First-principles data

kesterite-type Cu2ZnSnS4, substitutional vanadium impurity at the tin site, sublattice concentration 1/4 by r²SCAN -> computed widest gap near the Fermi level 0.567 eV, computed gap between filled and empty levels 0.000 eV
Ge5Si7 (space group R3) by revPBE (remark: doubtful: it includes the strain energy of another functional's geometry) -> energy of formation 0.05 eV/atom
Th3ScAs4 (space group Pm-3m) by r²SCAN -> energy of formation -1.55 eV/atom
Ga2Al3P5 (space group Cm), Zn substituting for Al (site 1 of 3), 11.1% Zn by PBEsol -> computed gap between filled and empty levels 0.000 eV
intermetallic MnFe3Ni12 (space group P4/mmm), substitutional cobalt impurity at the nickel site (Co_Ni) (site 2 of 5), with 8.33% cobalt by PBE -> density of states within about 0.4 eV of the Fermi level 0.837 states/eV per atom, spin polarisation near the Fermi level -38.70 %, net spin moment of the cell 19.95 μB, largest spin moment on one atom 3.070 μB
Al4Te2SeS (space group Pm), substitutional phosphorus impurity at the sulfur site (P_S), sublattice concentration 1/4 by PET-OMat-S (machine-learned potential) -> substitution energy 1.42 eV
tin silicide SnSi3 (space group Fmm2) by GFN1-xTB (tight binding) -> shear modulus (Hill average) 24.76 GPa, Young's modulus (Hill average) 67.00 GPa, Poisson's ratio (Hill average) 0.353, Vickers hardness (empirical estimate) 3.738 GPa, longitudinal speed of sound in a polycrystal 5.741 km/s, transverse speed of sound in a polycrystal 2.734 km/s
Hf2S (space group P63/mmc) by PBEsol -> volume 18.9 Å³/atom
L10 FePt (space group P4/mmm), (110) surface, 7.6 Å film by PBEsol -> mean distance to the nearest neighbour 2.615 Å, distance between the film's outermost nuclei 5.649 Å, shortest distance between two atoms 2.613 Å
GeTi3O8 (space group C2/m), neutral germanium vacancy (V_Ge), 48-atom simulation cell by r²SCAN+D3(BJ) -> computed widest gap near the Fermi level 2.325 eV, computed gap between filled and empty levels 0.000 eV
intermetallic FeCo4 (space group C2/m) by PBE -> net moment 1.81 μB/atom; vs expt.: Fe0.2Co0.8 (alloy): saturation moment per atom = 1.95 μB
HfSn3Te4S4, sheet by PET-MAD-S 1.6 (machine-learned potential) -> energy of mixing from HfSn3S8 and HfSn3Te8 as such sheets 5.257 meV/atom